DFT results

OH-terminated amorphous SiO2 (4.1 OH nm⁻²), band of the antisymmetric deformation of CH3 bonded to C (mixed with the scissor of CH2 bonded to two C; 2 modes per cell) at the reacting site before the step O-H* + O-Si(nPr)Cl2* → (O)2Si(nPr)Cl* + HCl (earlier: Si(nPr)Cl3 binds at O-H and loses Cl as HCl), simulation cell of 1.5 nm² by rev-vdW-DF2 (remark: not checked against measurements; one small patch, and a learned potential made the glass) → infrared intensity (per cell, field normal to the surface) 1.8 km/mol